We ran DFT (PBEsol) on a 2D form of YCl (in-plane strain: +1.2%, biaxial) and found that its DOS near EF (about ±0.2 eV) is 1.684 states/eV per atom, its E_strain is 2.550 meV atom⁻¹ and its mean in-plane stress (σxx + σyy)/2 (negative in compression) is 0.862 N/m. We ran DFT (PBE) on hexagonal TbTe (space group P-6m2) (keeping the ZrTe lattice) and found that its DOS near EF (about ±0.2 eV) is 3.200 states/eV per atom, its mean magnitude of the group velocity on the Fermi surface is 0.841 10⁵ m/s, its spin polarisation near the Fermi level is -72.04 % and its maximum local spin moment is 5.862 Bohr magnetons. When antiperovskite Cr3GaN is calculated with DFT (PBE), the DOS near EF (about ±0.2 eV) is 1.031 states/eV per atom. We ran PW91 on δ′-NbN (initial structure: NiAs type) and found that its DOS near EF (about ±0.2 eV) is 0.318 states/eV per atom and its mean magnitude of the group velocity on the Fermi surface is 3.999 10⁵ m/s.